{"formula": "a free-standing (100) film of 6 cation layers cut from rutile (P42/mnm) GeO2", "case": "2×2 cell, with 5 H2O taken up on each face per 51 Å² cell", "xc": "PBEsol on r2SCAN+rVV10 geometries", "remark": "not checked against measurements", "E − E(bulk P42/mnm rutile + free H2O) at 0 K [meV per cation]": -139.5}
{"formula": "isolated TiO2(110) slab of 4 cation planes built from the α-PbO2-like Pbcn phase", "case": "planes indexed using lattice constants 4.5, 5.5, 4.9 Å, after adsorption of 2 H2O on each face of the 35 Å² cell", "xc": "one-shot HSE06 on r2SCAN+rVV10 orbitals and geometries", "remark": "not checked against measurements; these methods wrongly put other TiO2 phases below rutile", "E − E(bulk P42/mnm rutile + free H2O) at 0 K [meV per cation]": -38.0, "bulk energy of the corresponding polymorph with respect to rutile (P42/mnm) [meV per cation]": -8.7}